Simulation summary

| Formula | System | Theory | Remark | Thermodynamic charge-state transition energy (+3/+2) measured from the valence band top of amorphous InGa3Zn2O8 [eV] | Thermodynamic charge-state transition energy (+2/+1) measured from the valence band top of amorphous InGa3Zn2O8 [eV] |
|---|---|---|---|---|---|
| an O vacancy with added NH near the interface of amorphous HfO2 on amorphous InGa3Zn2O8 | 0.2 Å into the amorphous HfO2 from interface 1 | HISS | one site in one model; a metastable level in HSE06; the glass itself may hold the carrier; the passivant doesn't stay bonded at the defect; includes a wider rearrangement of the stack; the same calculation in HSE06 missed its lab check | 3.71 | 3.70 |